Q: What does r2SCAN meta-GGA give for TiCoGe [P-62m, no. 189]?
A: The ρλ along the worst axis is 179 ×10⁻¹⁶ Ω m².

Task: estimate the r2SCAN meta-GGA result for Ag2Ga13 [R-3m, no. 166].
Answer: ρλ along the worst axis 23.2 ×10⁻¹⁶ Ω m²

Q: What does r2SCAN meta-GGA give for Pd8Sb2Te [C2/m, no. 12]?
A: The ρλ along the worst axis is 29.5 ×10⁻¹⁶ Ω m².

Q: What does r2SCAN meta-GGA give for Nb4GaGeC2 [P-6m2, no. 187]?
A: The ρλ along the worst axis is 32.5 ×10⁻¹⁶ Ω m².

Task: estimate the r²SCAN+rVV10 result for Bi2SbTe [R-3m, no. 166].
Answer: ρλ along the worst axis 8.63 ×10⁻¹⁶ Ω m²

Task: estimate the r2SCAN meta-GGA result for Ti2PdAl [P4/mmm, no. 123].
Answer: ρλ along the worst axis 20.8 ×10⁻¹⁶ Ω m²

Q: What does r2SCAN meta-GGA give for ErPtGe2 [Immm, no. 71]?
A: The ρλ along the worst axis is 46.5 ×10⁻¹⁶ Ω m².

Task: estimate the r2SCAN meta-GGA result for La8CoRhPt2 [P2/m, no. 10].
Answer: ρλ along the worst axis 39.8 ×10⁻¹⁶ Ω m²

Q: What does r2SCAN meta-GGA give for CaPd2Ga [P63/mmc]?
A: The ρλ along the worst axis is 17.4 ×10⁻¹⁶ Ω m².

Task: estimate the r2SCAN meta-GGA result for YIr3Zn2 [P6/mmm, no. 191].
Answer: ρλ along the worst axis 14.9 ×10⁻¹⁶ Ω m²

Q: What does r2SCAN meta-GGA give for ThPt2Si2 [P4/nmm]?
A: The ρλ along the worst axis is 62.6 ×10⁻¹⁶ Ω m².

Task: estimate the r2SCAN meta-GGA result for BaCa2La [R3m, no. 160].
Answer: ρλ along the worst axis 300 ×10⁻¹⁶ Ω m² and spin polarization P of the electric current -35 %